α-cristobalite SiO2 (101) with silanol number αOH = 4.9 nm⁻² (single silanols), C atom (in C2H6Ga; bonded to 3 H and Ga; one of 2 alike) of the adsorbed product of the step O-H* + GaMe3 → O-GaMe2* + CH4, adsorption density 0.61 nm⁻² by HSE06 ΔSCF on r2SCAN+rVV10 geometries (remark: its lab check passed, but had no case like this; the product may have lower forms) -> binding energy Eb of the carbon 1s level with respect to the vacuum level of the surface without adsorbates (calibrated to one measured line) 289.27 eV